compound	method	result
4H-SiC sample with 10^17 aluminum impurity atoms per cubic centimeter, grown at an anion share of 0.7 and a temperature of 1400 °C	HSE06 defect energies in mass action	decimal logarithm of the hole number density per cubic centimetre 16.39; supersaturation (μ − μ_sat) -1.26 eV
crystal of ZnTe grown at anion share 0.2 and a temperature of 1000 °C, with lithium doping of 10^18.3 per cm³	our DFT code (r²SCAN)	decimal logarithm of the hole number density per cubic centimetre 18.30; acceptor transition level relative to the VBM 0.0447 eV; common logarithm of the solubility per cubic centimeter 20.57; supersaturation (μ − μ_sat) -0.689 eV
Ge, doped with 10^18 cm⁻³ Ga, grown at 900 °C	VASP (PBEsol with hybrid band edges)	decimal logarithm of the hole number density per cubic centimetre 18.00; acceptor transition level relative to the VBM 0.00817 eV; supersaturation (μ − μ_sat) -1.19 eV